r2SCAN+rVV10 run on LiInSi2O6 (space group C2/c) finished: formation energy = -2.70 eV/atom
DFT (r2SCAN) run on TlAlCl4 (space group I41/a) finished: formation energy = -1.66 eV/atom
r2SCAN+rVV10 run on ZnGeTe5 (space group I-4) finished: formation energy = -0.15 eV/atom
DFT (r2SCAN) run on Li3Pd2Pt (space group P-3m1) finished: formation energy = -0.43 eV/atom
r2SCAN+rVV10 run on NaSrPt2 (space group P-6m2) finished: formation energy = -0.44 eV/atom
DFT (r2SCAN) run on RuCuGa2 (space group P4/mmm) finished: formation energy = -0.23 eV/atom
DFT (r2SCAN) run on YRu3Si2 (space group P6/mmm) finished: formation energy = -0.69 eV/atom
DFT (r2SCAN) run on ordered Zr0.5Ti1.5Sb (space group P4/mmm) finished: formation energy = -0.62 eV/atom
DFT (LDA) run on Bi2Ti2Po2S3 (space group P-6m2) finished: formation energy = -0.79 eV/atom
DFT (r2SCAN) run on UTi2TeO10 (space group C2/c) finished: formation energy = -2.66 eV/atom
DFT (r2SCAN) run on RbBH4 (space group F-43m) finished: formation energy = -0.43 eV/atom; vs measured: RbBH4 (Fm-3m): formation enthalpy = -59 kcal/mol
HSE06+D3 run on InBr (space group I41/amd) finished: formation energy = -0.68 eV/atom; vs measured: InBr (orthorhombic, Cmcm): formation enthalpy = -176 kJ/mol, or -0.912 eV/atom
DFT (r2SCAN) run on NaAgCdAs2 (space group I-4m2) finished: formation energy = -0.20 eV/atom
r2SCAN+rVV10 run on Si7PH7 (space group Pm) finished: formation energy = 0.03 eV/atom
DFT (PBEsol) run on LuCo2Si2 (space group I4/mmm) finished: formation energy = -0.88 eV/atom
r2SCAN+rVV10 run on ordered BiOBr0.5Cl1.5 (space group P21/m) finished: formation energy = -1.13 eV/atom
DFT (r2SCAN) run on α-MnS (space group Fm-3m) finished: formation energy = -1.08 eV/atom; vs measured: formation enthalpy = -51.2 kcal/mol (α, 298 K)
r2SCAN+rVV10 run on CsPtI5 (space group C2/m) finished: formation energy = -0.65 eV/atom
DFT (r2SCAN) run on Hg2(OH)Cl (space group Cm) finished: formation energy = -0.67 eV/atom
HSE06+D3 run on LiCaSb (space group Pnma) finished: formation energy = -1.16 eV/atom
r2SCAN+rVV10 run on Ba4Ti3SnO12 (space group Cm) finished: formation energy = -3.25 eV/atom
DFT (r2SCAN) run on RuRhAs2 (space group Pmn21) finished: formation energy = -0.45 eV/atom
r2SCAN+D4 run on NOCl (space group Pnma) finished: formation energy = -0.05 eV/atom
DFT (r2SCAN) run on La3CuGeO7 (space group P63) finished: formation energy = -2.88 eV/atom